gaseous WH3⁺, quintet, rearranged, cation of: tungsten trihydride
functional: r2SCAN-D4//ωB97X-D3(BJ)
remark: the singlet is spin-contaminated, so the true gap may differ much; a ground state's spin is unsure
Eel(S = 0) − Eel(S = 2): 0.50 eV

gaseous RuH2Cl⁺, quintet, rearranged, cation of: chlorodihydridoruthenium
functional: ωB97M-V//ωB97X-D3(BJ)
remark: the singlet is spin-contaminated, so the true gap may differ much; a ground state's spin is unsure
Eel(S = 0) − Eel(S = 2): 0.47 eV